Calculated properties

With PBEsol, we obtain for the (10-11) face of GeMn3 (space group P63/mmc, no. 194) (film 15.0 angstroms in thickness) (remark: doubtful) a density of states within about 0.2 eV of the Fermi energy of 1.053 states/eV per atom, a near-E_F spin polarization of 14.40 % and a maximum local spin moment of 2.606 μ_B.
With PBEsol, we obtain for the (100) surface of RuO2 (space group P42/mnm) (8.9 Å film) a density of states within about 0.2 eV of the Fermi energy of 0.548 states/eV per atom.
Calculations on the (100) face of NSb2Sr4 (space group I4/mmm, no. 139) (film 12.6 angstroms in thickness) with PBEsol yield a density of states within about 0.2 eV of the Fermi energy of 0.726 states/eV per atom.
Calculations on the (010) surface of Ca2RhGeSn (space group C2/m) (6.6 Å film) with HSE06 yield a density of states within about 0.2 eV of the Fermi energy of 0.467 states/eV per atom.
With rev-vdW-DF2, we obtain for the (0001) face of GeIrZn2 (space group P63/mmc, no. 194) (film 4.1 angstroms in thickness) a density of states within about 0.2 eV of the Fermi energy of 0.254 states/eV per atom.
Calculations on the (10-10) surface of WNi2 (space group P6/mmm) (10.5 Å film) with PBEsol yield a density of states within about 0.2 eV of the Fermi energy of 0.935 states/eV per atom.
Calculations on HfIr2Zn (space group Fm-3m, no. 225) with r2SCAN yield a density of states within about 0.2 eV of the Fermi energy of 0.096 states/eV per atom.
With r2SCAN, we obtain for Nb5Ta4 (space group P-3m1, no. 164) a density of states within about 0.2 eV of the Fermi energy of 1.325 states/eV per atom.
With r²SCAN+SOC, we obtain for the (001) face of N3Ti2Zr2 (space group C2/m, no. 12) (film 5.1 angstroms in thickness) a density of states within about 0.2 eV of the Fermi energy of 0.828 states/eV per atom.
With r²SCAN+SOC, we obtain for the (010) face of InPd4Sb3 (space group Imm2, no. 44) (film 5.6 angstroms in thickness) (remark: doubtful) a density of states within about 0.2 eV of the Fermi energy of 0.851 states/eV per atom.
Calculations on the (110) face of L21 Cu2InY (film 4.6 angstroms in thickness) with PBEsol (remark: doubtful) yield a density of states within about 0.2 eV of the Fermi energy of 0.546 states/eV per atom.
Calculations on the (101) face of AuIn4Rh (space group P4/mmm, no. 123) (film 7.4 angstroms in thickness) with HSEsol (remark: doubtful) yield a density of states within about 0.2 eV of the Fermi energy of 0.403 states/eV per atom.
With HSE06, we obtain for the (110) face of Al4Ir3Pt (space group P4/mmm, no. 123) (film 6.2 angstroms in thickness) a density of states within about 0.2 eV of the Fermi energy of 0.448 states/eV per atom.
Calculations on the (100) face of F4LiV (space group Cmmm, no. 65) (film 9.6 angstroms in thickness) with PBEsol+SOC yield a density of states within about 0.2 eV of the Fermi energy of 0.681 states/eV per atom, a maximum local spin moment of 2.069 μ_B and a largest magnitude of the atomic orbital moment μ_L of 0.068 μ_B.
With r2SCAN, we obtain for the (001) face of Ge2Zn2Zr (space group Cmcm, no. 63) (film 7.6 angstroms in thickness) a density of states within about 0.2 eV of the Fermi energy of 0.406 states/eV per atom.
Calculations on the (010) face of Au2La3Si4 (space group C2/m, no. 12) (film 4.2 angstroms in thickness) with r2SCAN yield a density of states within about 0.2 eV of the Fermi energy of 0.428 states/eV per atom.
Calculations on a sheet of CuFeO (space group P4/nmm, no. 129) (layer count 2) with rVV10+SOC (remark: not the ground state) yield a density of states within about 0.2 eV of the Fermi energy of 0.755 states/eV per atom, a maximum local spin moment of 3.027 μ_B and a largest magnitude of the atomic orbital moment μ_L of 0.038 μ_B.
With rev-vdW-DF2, we obtain for YAg8 (space group I4/mmm) a density of states within about 0.2 eV of the Fermi energy of 0.430 states/eV per atom.
With PBEsol, we obtain for the (110) face of Fe8Ga (space group I4/mmm, no. 139) (film 6.0 angstroms in thickness) a density of states within about 0.2 eV of the Fermi energy of 1.255 states/eV per atom, a near-E_F spin polarization of -37.80 % and a maximum local spin moment of 2.523 μ_B.
Calculations on the (010) face of GeSiTi (space group Fdd2, no. 43) (film 4.3 angstroms in thickness) with LDA yield a density of states within about 0.2 eV of the Fermi energy of 0.815 states/eV per atom.
Calculations on the (110) face of Co4Ga3Ge (space group P4/mmm, no. 123) (film 4.0 angstroms in thickness) with HSE12 yield a density of states within about 0.2 eV of the Fermi energy of 0.127 states/eV per atom, a near-E_F spin polarization of 53.11 % and a maximum local spin moment of 1.819 μ_B.
Calculations on a (10-11) film of Ga8MgPd6 (~12 Å thick, indexed on the ordered crystal's axes) with HSEsol yield a density of states within about 0.2 eV of the Fermi energy of 0.237 states/eV per atom.
Calculations on the (0001) face of Ga2Mg (space group P63/mmc, no. 194) (film 13.6 angstroms in thickness) with optB86b-vdW (remark: doubtful) yield a density of states within about 0.2 eV of the Fermi energy of 0.443 states/eV per atom.
With BEEF-vdW, we obtain for the (11-20) surface of IrCo2AgAl4 (space group R-3m) (10.4 Å film) a density of states within about 0.2 eV of the Fermi energy of 0.577 states/eV per atom.